- hafnium zirconate (HfZrO4) (space group Pc), Sr_{Hf}-C_{O} pair, polar orthorhombic phase, Hf and Zr in alternate (001) planes, charge -2, on the O site with 2 Hf at 2.12 to 2.24 Å and 2 Zr at 2.15 to 2.26 Å, atom: Hf with 6 O at 2.03 to 2.27 Å and 1 C at 2.11 Å, 2.1 Å from the defect: HSE06 ΔSCF on r²SCAN geometries (remark: such values missed their lab check, which had only other elements; the frozen core may make Hf's shifts 10 to 20% too large) Hf 4f core-level binding energy shift from the defect-free crystal -1.25 eV
- amorphous SiO2 with an amorphous HfO2 overlayer, Hf atom (bonded to 5 O at 1.95 to 2.20 Å and 1 H at 2.02 Å; bonded to the added H; 0.8 Å into the amorphous HfO2 from the interface) at an O vacancy with added H (charge +1; 1.2 Å into the amorphous HfO2 from the interface) in a stack: r²SCAN ΔSCF on HSE06 geometries (remark: atoms' shifts narrowly missed their lab check; one small model of the interface; the frozen core made Hf's shifts 21% too large in test molecules) defect-induced shift in the Hf 4f binding energy of the same atom 0.33 eV
- amorphous HfO2 on amorphous In3GaZn2O8, Hf atom (bonded to 7 O at 2.03 to 2.30 Å; bonded to the added O; 3.2 Å into the amorphous HfO2 from the interface) at interstitial O (charge -2; 2.7 Å into the amorphous HfO2 from the interface) in a stack: PBEsol ΔSCF on HSE06 geometries (remark: atoms' shifts narrowly missed their lab check; one small model of the interface; includes a wider rearrangement of the stack; atoms move off their sites; the frozen core made Hf's shifts 21% too large in test molecules) Hf 4f binding energy shift relative to the average inside the defect-free amorphous HfO2 -0.19 eV, initial-state Hf 4f CLS vs. the mean line of the defect-free a-HfO2 interior -0.18 eV, final-state contribution to the Hf 4f core-level shift relative to the mean line inside defect-free amorphous HfO2 -0.01 eV
- amorphous In2O3 with an amorphous HfO2 overlayer, Hf atom (bonded to 6 O at 2.02 to 2.23 Å; 3.3 Å from the defect's centre; 0.6 Å into the amorphous HfO2 from the interface) at an O vacancy with added N (charge +5; 1.6 Å into the amorphous In2O3 from the interface) in a stack: HSE06 ΔSCF (remark: atoms' shifts narrowly missed their lab check; one small model of the interface; includes a wider rearrangement of the stack; atoms move off their sites; the frozen core made Hf's shifts 21% too large in test molecules) Hf 4f binding energy shift relative to the average inside the defect-free amorphous HfO2 0.60 eV
- amorphous HfO2 on amorphous InGa3Zn2O8, Hf atom (bonded to 5 O at 2.04 to 2.40 Å and 1 N at 2.04 Å; bonded to the added N; 2.4 Å into the amorphous HfO2 from the interface) at an O vacancy with added N (charge -1; 1.0 Å into the amorphous HfO2 from the interface) in a stack: PBEsol ΔSCF on HSE06 geometries (remark: atoms' shifts narrowly missed their lab check; one small model of the interface; the frozen core made Hf's shifts 21% too large in test molecules) Hf 4f binding energy shift relative to the average inside the defect-free amorphous HfO2 -0.60 eV, initial-state Hf 4f CLS vs. the mean line of the defect-free a-HfO2 interior -0.49 eV, final-state contribution to the Hf 4f core-level shift relative to the mean line inside defect-free amorphous HfO2 -0.11 eV
- monoclinic HfO2 (space group P21/c), C on O's site next to Mg on Hf's site, charge -2, on the O site with 3 Hf at 2.04 to 2.14 Å, atom: Hf with 6 O at 2.13 to 2.19 Å and 1 C at 2.15 Å, 2.1 Å from the defect: PBEsol ΔSCF on r²SCAN geometries (remark: such values missed their lab check, which had only other elements; the frozen core may make Hf's shifts 10 to 20% too large) Hf 4f core-level binding energy shift from the defect-free crystal -1.13 eV
- monoclinic HfO2(010) sandwiched between Pt(111) electrodes, Hf atom (bonded to 5 O at 1.99 to 2.25 Å, 1 F at 2.11 Å and 1 Pt at 3.20 Å; bonded to the added F; 3.0 Å into the monoclinic HfO2(010) from the electrode's outer plane) at F on O's site (2.4 Å into the monoclinic HfO2(010) from the electrode's outer plane) in a stack: PBEsol ΔSCF on r²SCAN geometries (remark: atoms' shifts narrowly missed their lab check; one small model of the interface; the shift's zero is unsure by a few tenths of an eV; the frozen core made Hf's shifts 21% too large in test molecules) Hf 4f binding energy shift referenced to the average in defect-free monoclinic HfO2(010) at 3–5.5 Å from the metal 0.08 eV, Hf 4f binding energy shift due to initial-state effects, taking as reference the mean line 3 to 5.5 Å from the metal in the defect-free monoclinic HfO2(010) film 0.39 eV, final-state relaxation contribution to the Hf 4f binding energy shift relative to the average for atoms 3 to 5.5 Å from the metal in pristine monoclinic HfO2(010) -0.31 eV
- (100)-oriented orthorhombic Hf0.5Zr0.5O2 on amorphous SiO2, Hf atom (bonded to 6 O at 1.96 to 2.81 Å and 1 H at 1.99 Å; bonded to the added H; 1.2 Å into the orthorhombic Hf0.5Zr0.5O2 from the interface) at an O vacancy with added 2 H (charge +2; 0.7 Å into the amorphous SiO2 from the interface) in a stack: HSE06 ΔSCF (remark: atoms' shifts narrowly missed their lab check; one small model of the interface; the alloy is an ordered stand-in; includes a wider rearrangement of the stack; the frozen core made Hf's shifts 21% too large in test molecules) defect-induced shift in the Hf 4f binding energy of the same atom 0.27 eV
- HfO2 on Si(001), Hf atom (bonded to 5 O at 1.99 to 2.08 Å and 1 Cl at 2.73 Å; bonded to the added Cl; 2.5 Å into the amorphous HfO2 from the interface) at a Si dangling bond (backed by three Si) with added Cl (charge 0; at the interface) in a stack: r²SCAN ΔSCF on HSE06 geometries (remark: atoms' shifts narrowly missed their lab check; one small model of the interface; the frozen core made Hf's shifts 21% too large in test molecules) Hf 4f binding energy shift relative to the average inside the defect-free amorphous HfO2 -0.05 eV
- HfO2/SiO2 bilayer on (001) silicon, Hf atom (bonded to 6 O at 2.02 to 2.31 Å; 2.2 Å from the defect's centre; 1.3 Å into the amorphous HfO2 from the SiO2/HfO2 interface nearest the channel's upper face) at an O vacancy (charge +2; 0.1 Å into the amorphous HfO2 from the SiO2/HfO2 interface nearest the channel's upper face) in a stack: r²SCAN ΔSCF on HSE06 geometries (remark: atoms' shifts narrowly missed their lab check; one small model of the interface; includes a wider rearrangement of the stack; atoms move off their sites; without the defect, a final state kept from drawing electrons into an empty level; a final state kept from drawing electrons into an empty level; the frozen core made Hf's shifts 21% too large in test molecules) defect-induced shift in the Hf 4f binding energy of the same atom 0.36 eV
- amorphous HfO2 film on a monolayer of WS2, Hf atom (bonded to 6 O at 1.96 to 2.30 Å; 1.9 Å from the defect's centre; 2.2 Å into the amorphous HfO2 from the interface) at an O vacancy (charge +2; 1.1 Å into the amorphous HfO2 from the interface) in a stack: HSE06 ΔSCF on HSE06+D3(BJ) geometries (remark: atoms' shifts narrowly missed their lab check; one small model of the interface; atoms move off their sites; the defect has rebonded away from its first site; the frozen core made Hf's shifts 21% too large in test molecules) defect-induced shift in the Hf 4f binding energy of the same atom 0.98 eV
- amorphous InGaZnO4 with an amorphous HfO2 overlayer, Hf atom (bonded to 6 O at 1.99 to 2.23 Å; 5.5 Å from the defect's centre; 1.0 Å into the amorphous HfO2 from the interface) at a Ga vacancy with added 2 H (charge -1; 4.0 Å into the amorphous InGaZnO4 from the interface) in a stack: HSE06 ΔSCF (remark: atoms' shifts narrowly missed their lab check; one small model of the interface; includes a wider rearrangement of the stack; the passivant doesn't stay bonded at the defect; the frozen core made Hf's shifts 21% too large in test molecules) Hf 4f binding energy shift relative to the average inside the defect-free amorphous HfO2 -0.31 eV
- W(110)/m-HfO2(010)/W(110) stack with 5.6 extra O atoms per nm², Hf atom (bonded to 6 O at 1.96 to 2.61 Å; 2.8 Å from the defect's centre; 2.8 Å into the monoclinic HfO2(010) from the electrode's outer plane) at an O vacancy (3.9 Å into the monoclinic HfO2(010) from the electrode's outer plane) in a stack: PBEsol ΔSCF on r²SCAN geometries (remark: atoms' shifts narrowly missed their lab check; one small model of the interface; includes a wider rearrangement of the stack; without the defect, a final state screened by an electron from the metal, up to 1 eV under the poorly screened one; a final state screened by an electron from the metal, up to 1 eV under the poorly screened one; the frozen core made Hf's shifts 21% too large in test molecules) defect-induced shift in the Hf 4f binding energy of the same atom -0.97 eV, Hf 4f core-level shift in the initial-state approximation, with respect to the same atom in the absence of the defect -0.72 eV, final-state (screening) contribution to the Hf 4f binding energy shift relative to the same atom in the defect-free structure -0.25 eV
- amorphous Al2O3 with an amorphous HfO2 overlayer, Hf atom (bonded to 7 O at 2.02 to 2.36 Å; 1.7 Å from the defect's centre; 0.6 Å into the amorphous HfO2 from the interface) at an O vacancy (charge +2; 0.5 Å into the amorphous HfO2 from the interface) in a stack: PBEsol ΔSCF on HSE06 geometries (remark: atoms' shifts narrowly missed their lab check; one small model of the interface; includes a wider rearrangement of the stack; atoms move off their sites; the frozen core made Hf's shifts 21% too large in test molecules) Hf 4f binding energy shift relative to the average inside the defect-free amorphous HfO2 0.70 eV, initial-state Hf 4f CLS vs. the mean line of the defect-free a-HfO2 interior 0.59 eV, final-state contribution to the Hf 4f core-level shift relative to the mean line inside defect-free amorphous HfO2 0.11 eV
- m-HfO2(001) between two Ti3AlC(001) contacts, Hf atom (bonded to 5 O at 1.95 to 2.43 Å; 4.1 Å from the defect's centre; 2.7 Å into the monoclinic HfO2(001) from the electrode's outer plane) at a Ti vacancy (in the electrode's outer plane) in a stack: LAK ΔSCF on r²SCAN geometries (remark: atoms' shifts narrowly missed their lab check; one small model of the interface; atoms move off their sites; the stack's own moments are left out; without the defect, a final state screened by an electron from the metal, up to 1 eV under the poorly screened one; a final state screened by an electron from the metal, up to 1 eV under the poorly screened one; the frozen core made Hf's shifts 21% too large in test molecules) defect-induced shift in the Hf 4f binding energy of the same atom 0.00 eV